* Ti2CGe MAX phase (space group P63/mmc, no. 194), vanadium-for-titanium substitution, 1 of 16 replaced: vdW-DF-C09 (remark: doubtful: it includes the strain energy of another functional's geometry) substitution energy 0.76 eV
* cubic TiSrO3, barium-for-strontium substitution, 1 of 8 replaced: GGA-PBEsol (remark: doubtful) substitution energy 0.40 eV
* CdInAlO4 (space group Imma), P substituting for O (next to 1 Al, 1 Cd and 2 In), 1 in 16: RPBE (remark: doubtful: it includes the strain energy of another functional's geometry) substitution energy 5.65 eV
* Cd2SnGeO6 (space group R3), Al substituting for Ge, 1 in 4: SevenNet-l3i5 (machine-learned potential) substitution energy -2.40 eV
* wurtzite InN (space group P63mc), Hg substituting for In, 1 in 18: r²SCAN substitution energy 3.79 eV
* YNbSe4 (space group P2/m), W substituting for Nb, 1 in 4: rev-vdW-DF2 substitution energy 1.92 eV
* rhombohedral SnAu5 (space group R32, no. 155), aluminum-for-tin substitution, 1 of 4 replaced: GGA-PBE (remark: doubtful) substitution energy -0.51 eV
* hexagonal CuAgLa2Si2 (space group P-6m2, no. 187), indium-for-silver substitution, 1 of 4 replaced: PET-OMat-S (machine-learned potential) substitution energy -0.12 eV
* trigonal ZnHgO2 (space group P3m1, no. 156), sulfur-for-oxygen substitution (4-fold site), 1 of 18 replaced: GGA-PBE (remark: doubtful: it includes the strain energy of another functional's geometry) substitution energy 0.75 eV
* Mg2AlN2I (space group I-4m2), Ga substituting for Mg (4-fold site), 1 in 10: SCAN (remark: doubtful: it includes the strain energy of another functional's geometry) substitution energy 2.84 eV
* tetragonal Ti2PbBaO6 (space group I4mm, no. 107), antimony-for-lead substitution, 1 of 4 replaced: vdW-DF2 (remark: doubtful: it includes the strain energy of another functional's geometry) substitution energy 1.70 eV
* cementite-type Pd3P, sulfur-for-phosphorus substitution, 1 of 8 replaced: r²SCAN substitution energy 1.26 eV
* TiCoSi (space group P31m), Bi substituting for Si (next to 3 Co and 6 Ti), 1 in 9: PBE+rVV10L (remark: doubtful: it includes the strain energy of another functional's geometry) substitution energy 2.96 eV
* rhombohedral NbTaLi2O6 (space group R3, no. 146), tungsten-for-tantalum substitution, 1 of 4 replaced: GGA-PBE substitution energy 3.29 eV
* β-Si3N4, sulfur-for-nitrogen substitution (site 1 of 2), 1 of 24 replaced: r2SCAN+rVV10 (remark: doubtful: it includes the strain energy of another functional's geometry) substitution energy 5.98 eV
* monoclinic Mo2Ta2S5Te3 (space group Cm, no. 8), bromine-for-sulfur substitution (site 3 of 5), 1 of 10 replaced: vdW-DF-C09 (remark: doubtful: it includes the strain energy of another functional's geometry) substitution energy -0.02 eV
* tetragonal CdO (space group P42/mnm, no. 136), nitrogen-for-oxygen substitution, 1 of 16 replaced: PBEsol+D3 (remark: doubtful: it includes the strain energy of another functional's geometry) substitution energy 4.19 eV
* triclinic Si7Ge5N16 (space group P1, no. 1), aluminum-for-germanium substitution (site 1 of 5), 1 of 5 replaced: MACE-MPA-0 (machine-learned potential) substitution energy -1.96 eV
* S-Al2CuMg, lithium-for-magnesium substitution, 1 of 12 replaced: r2SCAN+D3(BJ)-ATM (remark: doubtful: it includes the strain energy of another functional's geometry) substitution energy -0.03 eV
* trigonal TiSiC2 (space group P3m1, no. 156), vanadium-for-titanium substitution, 1 of 9 replaced: GGA-PBE (remark: doubtful) substitution energy 0.94 eV
* trigonal SnNbS4 (space group P3m1, no. 156), iron-for-niobium substitution, 1 of 4 replaced: SevenNet-0 (machine-learned potential) (remark: doubtful: it includes the strain energy of another functional's geometry) substitution energy 2.05 eV
* monoclinic MoW3Te8 (space group Pm, no. 6), arsenic-for-tellurium substitution (site 8 of 8), 1 of 16 replaced: PBE+D3(BJ) substitution energy 0.39 eV
* galena (PbS) (space group Fm-3m), As substituting for S, 1 in 16: PET-OMat-S (machine-learned potential) substitution energy 1.50 eV
* monoclinic ScYSi2O7 (space group C2, no. 5), gallium-for-silicon substitution, 1 of 6 replaced: GGA-PBE substitution energy 5.52 eV
* monoclinic Al3GaMg2O8 (space group C2/m, no. 12), indium-for-magnesium substitution, 1 of 4 replaced: PW91 (remark: doubtful: it includes the strain energy of another functional's geometry) substitution energy 5.94 eV
* In2Ga4P5As (space group P1), Hg substituting for In (next to 1 As and 3 P), 1 in 4: MACE-MPA-0+D3(BJ) (machine-learned potential) substitution energy 0.80 eV
* rock-salt ZrN, phosphorus-for-nitrogen substitution, 1 of 16 replaced: MACE-MPA-0 (machine-learned potential) substitution energy 1.96 eV
* tetragonal GaAs (space group I-4m2, no. 119), cadmium-for-gallium substitution, -3% (001) epitaxial strain, dopant fraction 1/16: PBE+D3 (remark: doubtful: it includes the strain energy of another functional's geometry) substitution energy 0.95 eV
* tetragonal Ge5C (space group I-4m2, no. 119), gallium-for-carbon substitution, 1 of 5 replaced: LDA (remark: doubtful: it includes the strain energy of another functional's geometry) substitution energy -3.15 eV
* hexagonal Ba3N (space group P63/mcm, no. 193), lanthanum-for-barium substitution, 1 of 18 replaced: AM05 (remark: doubtful: it includes the strain energy of another functional's geometry) substitution energy -0.38 eV
* GeSi3O8 (space group Cmmm), In substituting for Si (site 2 of 2), 1 in 6: PET-MAD-S 1.6 (machine-learned potential) substitution energy 6.75 eV
* wurtzite ZnTe (space group P63mc, no. 186), bismuth-for-tellurium substitution, 1 of 18 replaced: GGA-PBEsol substitution energy 1.87 eV